{"formula": "the gas-phase dissociative electron attachment e⁻ + GeMe3(iPr) → GeMe3⁻ + iPr", "xc": "CCSD(T)//ωB97X-D3(BJ)", "remark": "not checked against measurements", "thermodynamic energy threshold E_thr at 0 K [eV]": 1.99}
{"formula": "β-phase Ga2O3 (C2/m) doped on Ga sites to Ce/(Ce + Ga) = 1.67 at.% (6.3×10²⁰ Ce atoms/cm³)", "case": "ordered array of neutral impurities, 6 nearest-neighbor O, pure host's r2SCAN lattice, spin-orbit coupling neglected", "xc": "r²SCAN", "remark": "not checked against measurements; dopant states pin the Fermi level, so the carrier count is an estimate", "mean energy of the lowest majority-spin Ce f level in the conduction band (above the valence band edge) [eV]": 3.42, "bottom of the lowest majority-spin Ce f level in the conduction band (above the valence band edge) [eV]": 3.42, "top of the lowest majority-spin Ce f level in the conduction band (above the valence band edge) [eV]": 3.43, "filling of the lowest majority-spin Ce f level in the conduction band [%]": 77, "share on Ce of the lowest majority-spin Ce f level in the conduction band [%]": 98}